Computed values

| Compound | Space group | System | Method | Remark | Bulk modulus [GPa] |
|---|---|---|---|---|---|
| MoCr3Al2C2 (molybdenum chromium aluminum carbide) | No. 156 | - | PBEsol | - | 203 |
| AuAsS4 | No. 15 | - | SevenNet-l3i5 (machine-learned potential) | - | 14 |
| Co2Pt4AuPd intermetallic | No. 99 | - | PET-OMat-S (machine-learned potential) | - | 188 |
| NiSiP2 | No. 115 | - | GAM | - | 109 |
| Ru3PtAl4 intermetallic | No. 47 | - | SevenNet-0 (machine-learned potential) | - | 181 |
| Al2SSeTe | No. 8 | - | r2SCAN | - | 30 |
| PtSi2 (platinum silicide) | No. 58 | in the PtGe2 lattice | rev-vdW-DF2 | - | 69 |
| CrAg5P (chromium silver phosphide) | No. 123 | - | MACE-MPA-0 (machine-learned potential) | not the ground state | 76 |
| TaRh6Au2 intermetallic | No. 71 | - | PET-MAD-S 1.6 (machine-learned potential) | - | 212 |
| NiMnLi4Ge2S8 | No. 38 | - | PET-OMat-S (machine-learned potential) | - | 43 |
| SnCs2H5F | No. 107 | - | SevenNet-0 (machine-learned potential) | - | 13 |
| In2S2Se | R-3m | on the lattice of Sb2S2Se | rev-vdW-DF2 | - | 20 |
| BaTa7O9 (barium tantalum oxide) | No. 123 | - | MACE-MPA-0 (machine-learned potential) | - | 198 |
| Sc4TaTiCo6 | I4/mmm | - | PBEsol | - | 137 |
| FeCu2Ga3 intermetallic | No. 123 | - | HSE06 | - | 133 |
| Cd2BO3F | No. 167 | - | B3LYP | - | 66 |